| Crystal | Symmetry | Theory | Remark | Energy of formation [eV/atom] | expt. |
|---|---|---|---|---|---|
| trigonal SiSn | P3m1 | MS-B86bl | - | 0.19 | - |
| rhombohedral Lu₂N | R3̄m | r2SCAN+D3(BJ) | - | -1.31 | - |
| MoSi2-type AlAu₂ | - | PBEsol | - | -0.36 | AlAu2 (γ): formation enthalpy = -104.7 kJ/mol |
| monoclinic Ca₂Au₂AsP | C2/m | LDA | doubtful: it includes the strain energy of another functional's geometry | -0.94 | - |
| K2GaCoO4 | Pm | PBEsol | - | -1.43 | - |
| HgCd3SeTe3 | R3m | HSE06 | - | -0.53 | - |
| Ag2GeO3 | P212121 | r2SCAN+D3(BJ) | - | -0.98 | - |
| tetragonal CuAl₂SbSe₂ | I4̄m2 | PBEsol | - | -0.38 | - |
| tetragonal Pb₂ScNbO₆ | P4/mmm | r²SCAN | - | -2.52 | - |
| tetragonal YCoAl₅ | P4/mmm | r2SCAN+rVV10 | doubtful: it includes the strain energy of another functional's geometry | -0.46 | - |
| orthorhombic PbSnSeTe | Pmm2 | PET-OMat-S (machine-learned potential) | - | -0.41 | - |
| ZrPt2S3Se3 | P3m1 | r2SCAN+D3(BJ) | - | -0.88 | - |